Calculated properties

| Formula | System | Theory | Remark | Initial-state Ge 2p binding energy shift due to the defect, for a single atom 0.9 Å from the defect centre [eV] | Initial-state O 1s binding energy shift due to the defect, for a single atom 2.1 Å from the defect centre [eV] | Initial-state Ge 2p binding energy shift due to the defect, for a single atom 2.6 Å from the defect centre [eV] | Initial-state Ge 2p binding energy shift due to the defect, for a single atom 2.9 Å from the defect centre [eV] | Initial-state O 1s binding energy shift due to the defect, for a single atom 3.1 Å from the defect centre [eV] | Initial-state Al 2p binding energy shift due to the defect, for a single atom 3.2 Å from the defect centre [eV] |
|---|---|---|---|---|---|---|---|---|---|
| Al<sub>2</sub>O<sub>3</sub> on (001) germanium | Ge dangling bond (backed by three Ge) with added F (charge 0; 0.4 Å into the amorphous Al2O3 from the interface; nearest its centre are F at 0.9 Å, Ge at 0.9 Å and O at 2.1 Å) in a stack | PBEsol on HSE06 geometries | atoms' shifts narrowly missed their lab check; one small model of the interface; the defect has rebonded away from its first site | 0.40 | 0.81 | -0.53 | -0.03 | -0.16 | 0.24 |